First-principles data

Q: What does CCSD(T)//PBE0-D3(BJ) give for the gas-phase reaction Ti(NMe2)3(O2CH) → Ti(NMe2)3 + O2CH (remark: not checked against measurements; a large T1 diagnostic; the program warned about an electronic state)?
A: The bond dissociation enthalpy, ΔH_298 is 512.5 kJ/mol.

Task: estimate the CCSD(T)//PBE0-D3(BJ) result for the gas-phase reaction PtF4 → PtF3 + F (remark: not checked against measurements; spin-orbit coupling is treated only roughly; the program warned about an electronic state).
Answer: bond dissociation enthalpy, ΔH_298 269.8 kJ/mol